Simulation summary

With r2SCAN+rVV10, we obtain for monoclinic Co1 Pt3 Te8 in C2/m a permittivity at 633 nm (ε1) of 1.3 and a permittivity at 633 nm (ε2) of 27. Calculations on K4UTa3O12 in Im-3m with r2SCAN+U yield a net moment of 0.00 μB/atom. With DFT (r2SCAN), we obtain for orthorhombic Al5 Mn1 Pd6 in Cmmm a mean Bader basin volume (Mn) of 11.0 Å³, a mean Bader basin volume (Pd) of 21.2 Å³ and a mean Bader basin volume (Al) of 6.8 Å³. Calculations on orthorhombic Au1 Fe2 Pt1 in Pmmm with DFT (r2SCAN) yield a plasma frequency of 6.36 eV, a rms Fermi velocity of 6.78 ×10⁵ m/s, a resistivity times mean free path of 10.3 ×10⁻¹⁶ Ω m², a lowest plasma frequency of 5.88 eV, a highest plasma frequency of 6.62 eV and a resistivity times mean free path along best axis of 8.43 ×10⁻¹⁶ Ω m². Calculations on orthorhombic B4 Os1 U1 in Cmmm with DFT (r2SCAN) (remark: metallic, and in good metals electrons carry most of the heat) yield a bulk over shear modulus of 1.28, a longitudinal sound speed of 6.35 km/s, a transverse sound speed of 3.93 km/s, a mean sound speed of 4.33 km/s, a Debye temperature of 593 K and a minimum lattice thermal conductivity of 1.7 W/(m K). With r2SCAN+U shifted to the HSE06 gap, we obtain for orthorhombic Mn2 O4 Zn1 in Fddd an onset of direct absorption at 1 per μm of 3.02 eV, a calculated onset above band gap of 0.09 eV, an onset of direct absorption at 10 per μm of 3.54 eV, a direct absorption at 589 nm of 0.00 per μm and an efficiency of an ideal solar cell 0.5 μm thick by direct absorption of 4.1 %. Calculations on orthorhombic O4 Pr4 S3 in Amm2 with DFT (r2SCAN) (remark: 4f levels left out) yield an energy above hull of 15 meV/atom and a density of 5.59 g/cm³. Calculations on monoclinic Cr1 K1 O6 U1 in P2_1/c with r2SCAN+U yield a field gradient Vzz (K) of -1.77 ×10²¹ V/m², a field gradient's asymmetry (K) of 0.30, a quadrupole coupling size (K) of 2.58 MHz, a highest NQR line (K) of 1.31 MHz, a field gradient Vzz (Cr) of 10.5 ×10²¹ V/m² and a field gradient's asymmetry (Cr) of 0.09. With DFT (r2SCAN), we obtain for monoclinic ordered Ti2Se2.5S0.5 in C2/m a unscreened plasma energy of free electrons of 2.43 eV, a least unscreened plasma energy over polarisations of 1.29 eV, a lowest plasmon of 20.25 eV, a plasmonic quality −ε1/ε2 at 633 nm of 0.04, a sunlight absorbed by an opaque piece of 51 % and a daylight through a 10 nm film of 42 %. With DFT (r2SCAN), we obtain for YbCuPb in P63/mmc a nearest neighbours (Cu–Pb) of 2.67 Å and a nearest neighbours (Yb–Cu) of 3.23 Å. Calculations on tetragonal As1 Cd1 K1 in P4/nmm with r2SCAN+rVV10 yield a hole mass (in the ab plane) of 0.34 m_e and a hole mass (along c) of 43 m_e. With hybrid DFT (HSE06), we obtain for Ag3HfF7 in Cm a calculated band gap of 3.49 eV.